We ran ωB97X-D3(BJ) on IrCl3 + HI → IrHCl3I (gas phase, oxidative addition) and found that its Hirshfeld charge on the Ir in the product is 0.21 e.

When a free-standing fluorite (Fm-3m) CeO$_{2}$(111) slab with 6 cation layers ((1×2) surface supercell, unpassivated, 2 Gd_Ce + 1 V_O per 102 Å², dopants in the top cation layer) is calculated with LDA on r2SCAN+rVV10 geometries (remark: the same calculation in r2SCAN+rVV10 missed its lab check), the segregation energy from the film's middle (negative if favorable) is -0.187 eV per Gd.

When Si on C's site near the interface of nitrided SiO2 on the polar faces of 4H-SiC (3.1 Å into the 4H-SiC from interface 2, the C face, (000-1), of 4H-SiC against nitrided SiO2, at a site bonded to 4 Si, Fermi level at the VBM of 4H-SiC, against Si and graphite) is calculated with HISS (remark: one site in one model; not checked against measurements), the formation energy (charge 0) is 3.48 eV, the formation energy (charge -1) is 7.02 eV and the formation energy (charge -2) is 9.81 eV.

When an O atom (neighbours In at 2.09 Å (which has 6 O), In at 2.12 Å (6 O), In at 2.16 Å (6 O), In at 2.26 Å (6 O)) in amorphous In2O3 (defect-free, quenched sample 6) is calculated with r2SCAN (remark: not checked against measurements; a learned potential made the glass), the initial-state O 1s binding-energy shift (relative to its element's mean in the defect-free film) is -0.17 eV.

When the band of the bend of OH bonded to two Hf (the highest in wavenumber of 6 such; one mode per cell) on amorphous HfO2 with 6.7 OH per nm² (1.2 nm² cell) is calculated with PBEsol (remark: not checked against measurements; one small patch, and a learned potential made the glass), the infrared intensity (per cell, field normal to the surface) is 2.3 km/mol.

When an In atom (neighbours O at 2.08, 2.08 and 2.20 Å; nearest metal Zn at 3.04 Å; 4.01 Å from the defect) with the most spin in its sphere at an O vacancy holding one H (charge 0; as H on metal; the missing O was bonded to 2 Ga and 1 Zn; nearest metals Zn at 1.8 Å, Ga at 2.0 Å, Ga at 2.8 Å, Ga at 3.7 Å and Ga at 4.0 Å) in amorphous InGaZnO4 of low density (5.24 g/cm³) is calculated with LAK on r2SCAN geometries (remark: not checked against measurements; a learned potential made the glass; the isotropic part lacks core polarization; this form is never the stable one in HSE06), the isotropic ¹¹⁵In hyperfine coupling is 6561 MHz, the principal ¹¹⁵In hyperfine value (smallest in size) is 6467 MHz, the principal ¹¹⁵In hyperfine value (middle in size) is 6470 MHz and the principal ¹¹⁵In hyperfine value (largest in size) is 6747 MHz.

We ran LAK with a full core hole on r2SCAN geometries on an O atom (neighbours Ga at 1.84 Å (which has 4 O), Ga at 1.84 Å (4 O), Ga at 1.96 Å (5 O)) in amorphous Ga-Zn mixed oxide with a molar Ga-to-Zn ratio of 1:2 (pristine, quenched model 4, 1 eV broadening, energies calibrated against the measured ZnO peak) (remark: such values missed their lab check; a learned potential made the glass) and found that its onset of the O K-edge absorption (where the cross-section reaches 0.25 Mb) is 532.49 eV, its centroid of the O K-edge absorption (over 528 to 548 eV) is 539.07 eV, its peak energy of the O K-edge absorption (1st of 4 peaks) is 534.1 eV, its peak energy of the O K-edge absorption (2nd of 4 peaks) is 537.0 eV, its peak energy of the O K-edge absorption (3rd of 4 peaks) is 540.4 eV and its peak energy of the O K-edge absorption (4th of 4 peaks) is 543.0 eV.

We ran PBEsol on rescaled r2SCAN geometries (VASP) on substitutional Au solute on the Ag site at a coherent (111) twin boundary in Ag in Fm$\bar{3}$m (ΔE = E(site) − E(bulk site)) (remark: not checked against measurements) and found that its site energy (0.0 Å from the fault's middle, in hexagonal stacking) is 0.004 eV and its site energy (2.4 Å from the fault's middle, in cubic stacking) is 0.001 eV.

We ran rev-vdW-DF2 on atomic N adsorbed on Ru(0001) precovered with 9.8 O per nm² (1.02 nm² cell) and found that its net Bader charge on the adsorbate is -0.74 e, its work function change on adsorption is 0.14 eV and its highest harmonic wavenumber of the adsorbate is 583 cm-1.

When adsorbed cyclo-C(CHCHO)CHCHCHCH on the (100) surface of rhodium is calculated with RPBE//rev-vdW-DF2 (remark: the same calculation in rev-vdW-DF2 missed its lab check), the adsorption energy (negative if bound) is -2.64 eV and the formation energy (against H2O(g), CH4(g) and H2(g)) is 8.28 eV.

When an O atom (bonded to 4 Zn; 3.63 Å from the defect) at an O vacancy (charge +2; the missing O was bonded to 1 Ga and 3 Zn; nearest metals Ga at 1.8 Å, Zn at 2.0 Å, Zn at 2.3 Å, Zn at 2.5 Å and Ga at 2.9 Å) in amorphous In-Ga-Zn oxide (In:Ga:Zn = 1:1:4) is calculated with LAK on r2SCAN geometries (remark: such values missed their lab check; a learned potential made the glass), the quadrupole coupling C_Q of ¹⁷O is 2.14 MHz.

When a surface O atom (bonded to H, and to B of the adsorbate; donating an H bond to O; 0.5 Å above the adsorbate-free surface's top heavy atom) beside reacted BCl3 (split into BCl2HO (with OH from the slab, with no bond to the surface) and Cl (on Ge)) on Ge(100)-2×1 surface saturated with H–Ge–Ge–OH dimers, all oriented the same way within a row (adsorbate coverage of 0.78 per nm²) is calculated with PBEsol ΔSCF on r2SCAN+rVV10 geometries (remark: its lab check passed, but had no case like this; other products may be lower), the core-level O 1s binding energy (from the vacuum level of the adsorbate-free surface, calibrated to one measured line) is 536.93 eV.

When CH$_{3}$CH(CH$_{3}$)OH(ads) → CH$_{3}$C(CH$_{3}$)OH(ads) + H(ads) on Ir(111) at a PF$_{3}$ precoverage of 2.9 nm⁻² (supercell area of 1.03 nm²) is calculated with harmonic transition-state theory on rev-vdW-DF2 (remark: this method missed its lab check on clean surfaces' barriers; any barrier to entering the layer is left out; may be too fast, as any rise to the separated fragments isn't counted), the log10 of the reaction probability per collision from the gas (300 °C, if the layer doesn't block it) is -0.8.

When a C atom (in C5MoO5; bonded to O and Mo, and to N of the surface; C-O 1.35 Å, C-Mo 2.46 Å, C-surface N 1.33 Å) of reacted Mo(CO)6 (split into C5MoO5 (on N and Si) and CO (on N and Si)) on bare β-Si3N4(0001) (coverage 0.67 per nm²) is calculated with HSE06 ΔSCF on r2SCAN+rVV10 geometries (remark: its lab check passed, but had no case like this; the surface is metastable, as it has a lower form; other products may be lower; less sure, as electrons probably drifted into a level that the hole pulls down), the core-level C 1s binding energy (from the vacuum level of the adsorbate-free surface, calibrated to one measured line) is 292.75 eV.

When Mo((CH3)3CN)2(N(CH3)2)2 adsorbed on Mo(110) precovered with 2.3 (CH3)3CN per nm² (1.75 nm² cell) is calculated with optB88-vdW//rev-vdW-DF2 (remark: the same calculation in rev-vdW-DF2 missed its lab check on clean surfaces), the adsorption energy (negative if bound) is -1.96 eV.

When the reactant complex of the gas-phase insertion Si(CH3)3(N(CH3)2) + GeH2 → CH3GeH2Si(CH3)2N(CH3)CH3 (singlet) is calculated with ωB97X-D3(BJ), the entropy at 298 K and 1 bar relative to the separated reactants is -178.0 J/(mol K), the N-Ge distance (additional bond between the two reactants) is 2.15 Å, the N-Ge Mayer bond order (additional bond between the two reactants) is 0.49 and the total Hirshfeld charge on the first reactant's atoms is 0.27 e.

When the reactant complex of the gas-phase insertion IrCl3 + SiCl2 → Ir(SiCl3)Cl2 (triplet) is calculated with PW6B95-D3(BJ)//ωB97X-D3(BJ) (remark: not checked against measurements; strong spin-orbit coupling is left out), the enthalpy at 298 K relative to the separated reactants is -205.1 kJ/mol.

When the reaction Si-O + HBr → Si-Br + H-O of one molecule with one Si-O bond in amorphous Si-O-C network in which 9% of the atoms are C and none are H (model stoichiometry Si$_{42}$C$_{10}$O$_{64}$) (in the product state for one 1.68 Å bond selected for its low-energy transition state, attacked Si coordinated to 3 O and 1 C, leaving O to 2 Si at 125° to that bond) is calculated with r2SCAN+rVV10 (remark: the glass is a bond-switching model), the Bader charge of the attacked Si is 2.96 e, the Bader charge of the leaving O is -1.47 e, the Bader charge of the molecule's Br is -0.65 e and the Bader charge of the transferred H is 0.64 e.

We ran r2SCAN+rVV10 on perovskite-phase SrTiO$_{3}$ with Na occupying 4 of the Sr sites and Nb occupying 4 of the Ti sites in 8 formula units (one SQS supercell relaxed to zero stress, P1 symmetry) (remark: not checked against measurements) and found that its mean bond length of Sr is 2.675 Å, its shortest bond of Sr is 2.487 Å, its effective coordination number of Sr is 10.3, its largest displacement of Sr from its ideal site is 0.24 Å, its mean bond length of Na is 2.601 Å and its shortest bond of Na is 2.392 Å.

When in-plane migration of the H interstitial along the Σ3 (112)[1$\bar{1}$0] symmetric tilt boundary of CsCl-structure RuAl is calculated with PBEsol (remark: not checked against measurements), the segregation energy from the same defect in bulk RuAl (negative if bound) is -0.35 eV.

We ran r2SCAN+rVV10 on r2SCAN geometries on amorphous La$_{2}$Hf$_{2}$O$_{7}$ with one added Co atom (defect charge +3, E$_{F}$ at mid-gap, mean over cells (lowest-energy site in each)) (remark: not checked against measurements; a learned potential made the glass; the glass settled further in some cells) and found that its solution energy (against bulk Co) is 1.57 eV and its solution energy (against a free Co atom) is -3.32 eV.

When C substituting for O, with H added, near the a-Al$_{2}$O$_{3}$/a-InGaZnO$_{4}$ interface (depth in a-InGaZnO$_{4}$ = 0.1 Å, relative to interface 2) is calculated with HSE06 (remark: one site in one model; includes a wider rearrangement of the stack; an unsure charge correction; its depth differs with its charge; not checked against measurements), the binding energy (positive if bound) relative to a free H atom (charge +4 before and after) is 1.67 eV and the binding energy (positive if bound) relative to a free H atom (charge +2 before and after) is 2.36 eV.

When the etch step CH2F2(g) → CH2F (on 1 Ni and 1 O) + F (on 1 Ni) (CH2F2 breaking its C-F bond) on bare NiO(100) (1.38 nm² cell) is calculated with rev-vdW-DF2//r2SCAN+rVV10 (remark: not checked against measurements; no Hubbard U), the adsorption energy before reaction (negative if bound) is -0.30 eV and the reaction energy (from the separated reactants to the product) is -0.27 eV.

We ran LAK on r2SCAN geometries on an O atom (bonded to 2 In, 1 Ga and 1 Zn at 1.89 to 2.27 Å) in In-Ga-Zn oxide (amorphous, 1:1:2 metal atomic ratio) (defect-free, melt-quenched sample 8) (remark: such values missed their lab check; a learned potential made the glass) and found that its quadrupole coupling C_Q of ¹⁷O is -2.63 MHz.

We ran r2SCAN+rVV10 on the band of the Si-O stretch of OH bonded to Hf and Si (mixed with the torsion of OH bonded to Si; 2 modes per cell) at the reacting site before the step Hf-O-H* + GaMe3 → Hf-O-GaMe2* + CH4 (earlier: HfCl4 binds at O-H and loses Cl as HCl, then H2O replaces the grafted group's Cl with OH, releasing HCl (three times)) on SiO$_{2}$(101) (α-cristobalite, 4.9 single silanols/nm²) (1.6 nm² surface cell) and found that its mean length of the stretching bonds is 1.668 Å, its Cartesian force constant between the bond's two atoms (along the bond) is 19.9 eV/Å² and its share of the named motion in the band is 47 %.

When a substrate-free film of 4 cation layers cut parallel to (001) from crystalline SnO$_{2}$ of the α-PbO$_{2}$ structure type (Pbcn) (clean slab, indexed to a 4.7 × 5.7 × 5.2 Å bulk cell) is calculated with LDA on r2SCAN+rVV10 geometries (remark: not checked against measurements; it may have no barrier to the lower form; only metastable), the magnitude of the difference between its faces' vacuum levels is 0.00 eV.

When an O atom (bonded to 1 In and 2 Ga; 2.83 Å from the defect) at an O vacancy holding one H (charge +1; as H on metal; the missing O was bonded to 3 In and 1 Ga; nearest metals In at 2.2 Å, In at 2.2 Å, In at 2.2 Å, Ga at 2.3 Å and Ga at 4.0 Å) in amorphous In-Ga mixed oxide with a molar In-to-Ga ratio of 2:1 is calculated with LAK on r2SCAN geometries (remark: such values missed their lab check; a learned potential made the glass), the quadrupole coupling C_Q of ¹⁷O is 4.46 MHz.

We ran r2SCAN on Si on Al's site next to a vacancy of Al in wurtzite AlN in P63mc (net spin 2 μB at charge 0 and 1 μB at charge -1) (remark: such values missed their lab check) and found that its relaxation energy (charge 0, from the geometry of charge -1) is 0.53 eV, its Huang Rhys factor (charge 0, from the geometry of charge -1) is 8.1, its effective phonon energy (charge 0, along the 0/-1 configuration coordinate) is 53 meV, its relaxation energy (charge -1, from the geometry of charge 0) is 0.51 eV, its Huang Rhys factor (charge -1, from the geometry of charge 0) is 7.2 and its effective phonon energy (charge -1, along the 0/-1 configuration coordinate) is 58 meV.

We ran r2SCAN on an unsupported (101) film with a thickness of 0.67 nm, made of intermetallic Os$_{2}$Al$_{3}$ in I4/mmm ([1$\bar{1}$$\bar{1}$] transport at 300 K, 11-atomic-layer slab with two Al-terminated surfaces, each cleaved 0.59 Å above the underlying Al layer) (remark: not checked against measurements) and found that its ballistic conductance per width (Fermi level shifted by -0.2 eV) is 3.61 G₀/nm, its ballistic conductance per width (Fermi level shifted by -0.1 eV) is 4.07 G₀/nm, its ballistic conductance per width (Fermi level shifted by +0.1 eV) is 3.23 G₀/nm and its ballistic conductance per width (Fermi level shifted by +0.2 eV) is 3.00 G₀/nm.

When the reaction HfI4(g) + 2 SiH3N(CH3)2(g) → HfSi2(s) + 2 CH3NCH2(g) + 4 H2(g) + 4 I(g) is calculated with optB88-vdW//rev-vdW-DF2 (remark: this method missed its lab check, putting depositions too far uphill), the electronic reaction energy is 10.68 eV, the reaction free energy with each gas at 1 bar (200 °C) is 6.54 eV, the reaction free energy with each gas at 1 bar (300 °C) is 5.78 eV and the reaction free energy with each gas at 1 bar (400 °C) is 5.00 eV.

We ran ωB97X-D3(BJ) on the transition state of the gas-phase protolysis MoF6 + CH3SH → Mo(CH3S)F5 + HF (singlet path) and found that its H-F distance (forming bond) is 1.19 Å and its H-F Mayer bond order (forming bond) is 0.39.

We ran ωB97M-V/SMD//B3LYP-D4 with no outer waters on [Cr(CH$_{3}$N$_{5}$)$_{2}$(OH)$_{2}$(H$_{2}$O)$_{2}$]⁺ dissolved in water (octahedral, quartet, ligand bound by 2 ring N, protonated at ring N ×2; ligand, in any protonation state: 5-aminotetrazolate) and found that its lowest Wiberg bond order from Cr to the ligand's ring N is 0.30, its highest Wiberg bond order from Cr to the ligand's ring N is 0.39, its lowest Wiberg bond order from Cr to hydroxide is 0.57, its highest Wiberg bond order from Cr to hydroxide is 0.61, its lowest Wiberg bond order from Cr to water is 0.25 and its highest Wiberg bond order from Cr to water is 0.26.